Simulation summary

Formula & Symmetry & Case & Method & Remark & Result \\
\hline
Bi3SbTe6 & R-3m & Pt at an interstitial site, atomically ordered alloy, each species in equilibrium with its pure elemental phase & r²SCAN+rVV10 with HSE06 band edges & a lower state may be missing; not checked against measurements & formation energy with the Fermi level at midgap 0.78 eV; ground-state defect charge for EF − EV = Eg/2 0.00 e \\
cubic Sc2O3 & Ia-3 & interstitial Ru, with the pure elements as reservoirs & r²SCAN with HSE06 band edges & a lower state may be missing; not checked against measurements & formation energy with the Fermi level at midgap 3.48 eV; ground-state defect charge for EF − EV = Eg/2 2 e \\
ordered In0.5Al0.5P & P-4m2 & Hf-for-Al substitution, μi = μi(pure element) for every species & r²SCAN with HSE06 band edges & not checked against measurements & formation energy with the Fermi level at midgap 0.47 eV; ground-state defect charge for EF − EV = Eg/2 1 e \\
ordered Mg0.5Zn0.5Se & P-4m2 & Al at an interstitial site, atomically ordered alloy, each species in equilibrium with its pure elemental phase & rev-vdW-DF2 with HSE06 band edges & a lower state may be missing; an unsure finite-size correction; not checked against measurements & formation energy with the Fermi level at midgap 1.94 eV; ground-state defect charge for EF − EV = Eg/2 3 e \\
Ge4SeS3 & P-1 & As on S's site, an ordered alloy, on the 2i site with 3 Ge neighbours at a mean 2.44 Å, with the pure elements as reservoirs & HSE06 hybrid DFT & not checked against measurements & formation energy with the Fermi level at midgap 0.98 eV; ground-state defect charge for EF − EV = Eg/2 -1 e; formation energy at the VBM for charge state +1 1.46 eV; formation energy at the VBM for charge state 0 1.57 eV; formation energy at the VBM for charge state -1 1.80 eV \\
ordered Sc0.125Al0.875N & Cm & Au-for-Sc substitution, atomically ordered alloy, each species in equilibrium with its pure elemental phase & HSE06 hybrid DFT & a hybrid suits this metal reservoir poorly; not checked against measurements & formation energy with the Fermi level at midgap 8.36 eV; ground-state defect charge for EF − EV = Eg/2 -1 e; formation energy at the VBM for charge state +2 7.04 eV; formation energy at the VBM for charge state +1 7.29 eV; formation energy at the VBM for charge state 0 8.76 eV; formation energy at the VBM for charge state -1 11.03 eV \\
ordered PbZr0.5Ti0.5O3 & R3m & Co-for-Zr substitution, μi = μi(pure element) for every species & rev-vdW-DF2 with HSE06 band edges & not checked against measurements & formation energy with the Fermi level at midgap 7.19 eV; ground-state defect charge for EF − EV = Eg/2 -1 e \\
tetragonal perovskite BaTiO3 & - & Pd-for-Ba substitution, μi = μi(pure element) for every species & r²SCAN with HSE06 band edges & the perfect host is probably unstable at 0 K; not checked against measurements & formation energy with the Fermi level at midgap 7.30 eV; ground-state defect charge for EF − EV = Eg/2 0.00 e \\
orthorhombic GeSe & - & Be-for-Ge substitution, μi = μi(pure element) for every species & HSE06 hybrid DFT & not checked against measurements & formation energy with the Fermi level at midgap -0.65 eV; ground-state defect charge for EF − EV = Eg/2 0.00 e; formation energy at the VBM for charge state 0 -0.65 eV \\
ordered Hf0.5Zr0.5O2 & Cmmm & Li at an interstitial site, μi = μi(pure element) for every species & r²SCAN with HSE06 band edges & a lower state may be missing; not checked against measurements & formation energy with the Fermi level at midgap -1.79 eV; ground-state defect charge for EF − EV = Eg/2 1 e \\
Al7BN8 & Cm & Ag on B's site, an ordered alloy, with the pure elements as reservoirs & rev-vdW-DF2 with HSE06 band edges & not converged with the cell's size; not checked against measurements & formation energy with the Fermi level at midgap 3.53 eV; ground-state defect charge for EF − EV = Eg/2 -2 e \\
MgZn7Se8 & F-43m & Ta on Mg's site, an ordered alloy, with the pure elements as reservoirs & rev-vdW-DF2 with HSE06 band edges & not checked against measurements & formation energy with the Fermi level at midgap 3.57 eV; ground-state defect charge for EF − EV = Eg/2 1 e \\